Compound  Symmetry  System  Method  Remark  Result
ferroelectric orthorhombic HfO2  -  Zr_Hf, charge -1, spin 1/2, about C1 symmetry, nucleus: O with 3 Hf at 2.12 to 2.24 Å and 1 Zr at 2.22 Å, 2.22 Å from the atom with the most spin  HSE06  the electron may be partly the host's own  atomic p spin population ρp (PAW sphere) 0.016 electrons
polar orthorhombic Hf0.5Zr0.5O2(111) thin film (space group Pca2_1) with platinum (111) top and bottom electrodes shorted together  -  6 cation planes thick, ordered alloy, fcc Pt strained to fit the film, abrupt single-domain model, polarization counted from cubic fluorite, with Si in place of all the outermost cations at its top interface  r2SCAN+rVV10  not checked against measurements; an electrode reconstructed; an energy is sensitive to the k-mesh  energy difference between polarization states (up minus down) 0.65 J/m²
amorphous Ga-Zn oxide (Ga:Zn = 1:2)  -  O atom (bonded to 1 Ga and 2 Zn; to 1 Ga and 3 Zn without the defect; 2.79 Å from the defect) at an O vacancy with one H 3.9 Å away (charge -1; as H on metal; the missing O was bonded to 4 Zn; the metals nearest to the vacant site are Zn at 1.6 Å, Zn at 1.8 Å, Zn at 1.9 Å, Zn at 2.1 Å and Zn at 2.9 Å)  r2SCAN  not checked against measurements; a learned potential made the glass; it may ionize in a larger cell; metals trap two of the electrons, and in HSE06 such forms are almost never as stable as charge +1; without the cell's charged background, about 0.2 eV higher per unit of positive charge; with the core hole its sign may differ  ΔEB(O 1s, initial state) with respect to the pristine-film O average -0.46 eV; O 1s binding energy shift in the initial-state approximation, relative to the same atom without the defect -0.77 eV
amorphous In-Ga-Zn oxide (In:Ga:Zn = 1:4:1)  -  O atom (bonded to 3 Ga; 3.31 Å from the defect) at an O vacancy (charge +2; the missing O was bonded to 2 Ga and 1 Zn; nearest metals Ga at 1.9 Å, Zn at 2.1 Å, Ga at 2.6 Å, Ga at 3.4 Å and Ga at 3.4 Å)  LAK on r2SCAN geometries  such values missed their lab check; a learned potential made the glass; includes a lasting rearrangement of the glass  C_Q (e²qQ/h) of ¹⁷O 4.29 MHz
GaN  -  Fe_Ga-S_N pair, charge 0, Cs symmetry, local vibrational mode: the highest of 3, mainly a stretch of Ga-S, in a phonon gap  RPBE at r2SCAN's lattice  its lab check passed, but had no case like this  harmonic frequency 413 1/cm
a shorted capacitor of polar (Pca21) Hf0.5Zr0.5O2 (001) between O-ended IrO2(100) electrodes  -  8 cation planes thick, ordered alloy, rutile IrO2 strained to fit the film, abrupt single-domain model, polarization counted from cubic fluorite, with 1/2 N added for each outermost cation at its top interface, polarized away from the top interface, at the interface that the polarization points away from  r2SCAN+rVV10  not checked against measurements; an electrode reconstructed; the film reconstructed here  areal density of N-N bonds 1.3 per nm²; shortest length of N-N bonds 1.12 Å; mean length of N-N bonds 1.12 Å; areal density of N-O bonds 1.3 per nm²; shortest length of N-O bonds 1.30 Å; mean length of N-O bonds 1.30 Å
CH2C(CH)N* → CHC(CH)N* + H* on Co/Si-terminated CoSi2(110)  -  -  rev-vdW-DF2  not checked against measurements  reaction energy relative to isolated adsorbed species, without coadsorbate interactions 0.32 eV
sinoite (Si2N2O)  -  Ni_Si, charge +1, spin 5/2, about C1 symmetry, nucleus: O with 1 Si at 1.61 Å and 1 Ni at 1.75 Å, 1.75 Å from the atom with the most spin  r2SCAN on HSE06 geometries  in a test radical the isotropic part was over 25% off the all-electron value  isotropic hyperfine parameter a for ¹⁷O -17.0 MHz; anisotropic ¹⁷O hyperfine coupling constant b (A∥ = a + 2b) -3.16 MHz
MgO  Fm-3m  Li on Mg's site next to Li on Mg's site, charge 0, spin 1, about D2h symmetry, nucleus: Li with 4 O at 1.99 to 2.12 Å, part of the defect, 2.38 Å from the atom with the most spin, mean of 2 alike  r2SCAN on HSE06 geometries  HSE06, which gave the structure, may spread the hole too far  ⁷Li isotropic hyperfine coupling constant -2.99 MHz; dipolar HFCC A_dip of ⁷Li (A∥ = A_iso + 2A_dip) -0.49 MHz; nuclear quadrupole coupling constant of lithium-7 -0.06 MHz; spin density integrated over the atom's Voronoi cell -0.002 electrons
bare Mo(110) surface  -  Co atom (bonded to H and 4 C, and to 3 Mo of the surface) of intact adsorbed dicobalt hexacarbonyl tert-butylacetylene, adsorption density 0.65 nm⁻²  r2SCAN on r2SCAN+rVV10 geometries  partly dissociated, with a bond stretched by over 18%  ground-state partial charge on Co from Bader analysis 0.43 e; q_Bader(Co) with the core hole (hole charge included) 0.31 e; gain in QTAIM electron population of the adsorbate due to the core hole (exaggerates the charge transfer) 0.96
monolayer of MoS2, then modified (S replaced by F: 2.9 per nm²)  -  recoil ejection of MoF from the surface, kick along the outward normal to the group MoF as a whole with ligands that it shared with its neighbours, which has 3 Mo-S, 2 Mo-F and 1 F-Mo bonds to the surface and whose Mo lies 1.51 Å below the highest atom, 1.40 nm² cell at 0 K  r2SCAN  -  mean Bader charge ⟨q_F⟩ of its bonding partners before the recoil -0.67 e; mean Bader charge ⟨q_Mo⟩ of its bonding partners before the recoil 1.20 e; mean Bader charge ⟨q_S⟩ of its bonding partners before the recoil -0.59 e
c-In2O3  -  Mg_In-Si_In pair, charge +1, spin 1/2, on the In site with 6 O at a mean 2.18 Å and the In site with 6 O at a mean 2.19 Å, about C1 symmetry, nucleus: Si with 4 O at 1.66 to 1.70 Å, part of the defect, 2.81 Å from the atom with the most spin  r2SCAN on HSE06 geometries  a lower, rearranged state exists; the isotropic part lacks core polarization  Fermi-contact hyperfine coupling a for silicon-29 3.94 MHz; A_dip(²⁹Si) (A∥ = A_iso + 2A_dip) -0.41 MHz
BAs  #216  Sb substituting for B at the (111) coherent twin boundary, rotational twin, defect charge q = 0  HSE06 on r2SCAN geometries (VASP)  not checked against measurements  segregation energy at the site closest to the fault plane (negative = bound) -0.025 eV; segregation energy at the lowest-energy site near the fault (negative = bound) -0.423 eV
aqueous cleavage of the Hf-O bond of Hf(OH)3-OY(OH)2(H2O) (a cluster model of doped or mixed HfO2) by water  -  hydrolysis in pure H₂O, 3 explicit waters in addition to the reactants  ωB97M-V/SMD//B3LYP-D4  this method missed its lab check; the change with temperature is unreliable; the metal has fewer neighbors than in many solids, so may react far more easily than its film; the metal may hold too few waters; ωB97M-V's barriers on metals are below measured ones; forms with a further bridge, which can be much lower, were left out  Δ‡G at 80 °C (greatest increase from the reactants or any preceding local minimum) 41.5 kJ mol⁻¹; log10 of the Eyring rate constant per bond (s⁻¹) in pure water at 80 °C 6.7; Δ‡G at 160 °C (greatest increase from the reactants or any preceding local minimum) 40.7 kJ mol⁻¹; log10 of the Eyring rate constant per bond (s⁻¹) in pure water at 160 °C 8.0
hydroxylated wurtzite ZnO(0001) (5.6 bridging OH nm⁻²)  -  reaction O-H* + InMe2(dmp) → O-InMe(dmp)* + CH4 (first ligand exchange; dmp = 3-dimethylaminopropyl), lateral cell area of 1.08 nm²  rev-vdW-DF2//r2SCAN+rVV10  r2SCAN+rVV10 missed its lab check on barriers; the polar slab has an unscreened field  activation barrier from an intermediate 0.95 eV; ΔE‡ measured from the infinitely separated reactants -0.59 eV; barrier for the back reaction of the adsorbed products 1.08 eV
single Se atom on free-standing 1L h-BN with a four-atom vacancy of one B plus its three first neighbours  -  -  HSE06-D3(BJ) on r2SCAN+rVV10 geometries  r2SCAN+rVV10 missed the one such barrier measured; bonds of the sheet break open; only between two bound sites, not for getting free; leaving the opening costs more; partly strain, at r2SCAN+rVV10's lattice constant  penetration barrier through the sheet from the landing site 0.87 eV
N dangling bond (backed by two Si) with added H near the interface of Si3N4 on the polar faces of Al0.25Ga0.75N  -  interface 1, a-Si3N4 on the metal face of Al0.25Ga0.75N(0001), 2.8 Å into the Si3N4  HSE06  one site in one model; a lower structure may be missing; the defect moves or rebonds away from this site; not checked against measurements  energy gained by binding H, relative to interstitial H 5.7 Å into a-Si3N4, for EF at the Al0.25Ga0.75N conduction-band edge -0.61 eV
reaction CH3OH* → CH3* + OH* on Ru(0001) precovered with 3.1 Me-amd per nm²  -  1.59 nm² cell, Me-amd: N,N'-dimethylacetamidinate  harmonic transition-state theory on r2SCAN+rVV10//rev-vdW-DF2  the same calculation in rev-vdW-DF2 missed its lab check on clean surfaces' barriers; the barrier may be too low, as DFT didn't follow the whole path  log10(k1/s⁻¹), forward step, T = 200 °C -2.0; log10(k1/s⁻¹), forward step, T = 300 °C 0.5; log10(k1/s⁻¹), forward step, T = 400 °C 2.2; log10 of the reverse rate constant in s⁻¹ at 300 °C, per site at unit coverages -7.5; log10 of the unblocked reaction probability per gas-surface encounter at 300 °C (no blocking by the layer) -12.0
single absorbed water molecule in amorphous Ga2O3 (as H2O or 2 OH)  -  sites beside voids, averaged  DD-PBE0  a learned potential made the glass; not checked against measurements, and a related check on crystals missed  energy change on splitting the molecule into two hydroxyl groups -0.46 eV
Al2Cu  #140  titanium atoms randomly occupying aluminum lattice sites, 4% of Al sites, equivalent to 2.9 per 100 total lattice sites, no thermal vibrations, isotropic average  PBEsol + Kubo-Greenwood  -  ρ_res 30.4 uOhm cm; residual electrical resistivity normalized by defect concentration 11 μΩ cm per % of sites
second transition state in the aqueous cleavage of the Si-O bond of Si(OH)3-OPO(OH)2 (a cluster model of phosphosilicate glass) by HF2⁻ with NH4⁺  -  3 further explicit waters, etchant at 1 mol/L, its parts already together, associative path; at this point: Si-O breaks and H transfer  ωB97M-V/SMD//B3LYP-D4  -  WBI(Si–O_leaving) 0.23; intrinsic atomic orbital (IAO) charge on the Si center 1.95 e; IAO charge on the leaving O -1.01 e
pristine Cu(110) surface  -  reaction N2H4 → NH2* + NH2* (dissociative adsorption), lateral cell area of 1.08 nm²  RPBE//r2SCAN+rVV10  not checked against measurements  energy of adsorption before reaction, with negative values for bound states -0.46 eV; product energy referenced to the separated reactants -2.03 eV
AlIr  #221  magnesium atoms randomly occupying aluminum lattice sites, 11.8 defects per 100 lattice sites, i.e. 24% of the Al sublattice  PBEsol  -  typical Mg–Mg nearest-neighbor distance 2.97 Å; typical interatomic distance from magnesium to the closest aluminum atom 2.98 Å; typical interatomic distance from magnesium to the closest iridium atom 2.61 Å; typical Al–Al nearest-neighbor distance 3.00 Å; typical interatomic distance from aluminum to the closest iridium atom 2.55 Å; typical Ir–Ir nearest-neighbor distance 2.95 Å
monoclinic ZrO2  -  Al_Zr-Y_Zr pair, charge -1, spin 1/2, about C1 symmetry, nucleus: Zr with 7 O at 2.03 to 2.33 Å, 3.72 Å from the atom with the most spin  r2SCAN on HSE06 geometries  this charge is never the stable one; the isotropic part lacks core polarization; in a test radical the isotropic part was over 25% off the all-electron value  ⁹¹Zr anisotropic hyperfine coupling constant b (A∥ = a + 2b) -1.23 MHz